compound; space group; theory; E_latt [kJ/mol]
α-carbon tetrafluoride; C2/c; optB86b-vdW; 32.7
Si5C2F12; P-43m; rev-vdW-DF2; 98.1